Calculated properties

formula & system & method & remark & result \\
\hline
gaseous AlCl2(NMe3) & name: dichloro(trimethylamine)aluminium & binary-encounter-Bethe (BEB) theory on G0W0 levels//ωB97X-D3(BJ) & not checked against measurements & peak position of the electron-impact ionization cross section 68 eV \\
the reaction Rh(hfac)(CO)2* → Rh(CF3C(O)CC(CF3)O)(CO)2* + H* on Rh(100) & hfac: hexafluoroacetylacetonate & rev-vdW-DF2 & - & transition-state C–H bond length for the bond being broken 1.62 angstrom; imaginary frequency of the transition state (magnitude, rigid slab) 853 1/cm; net adsorbate charge at the transition state from Bader analysis -1.01 e; ΔZPE‡ (forward) -0.16 eV \\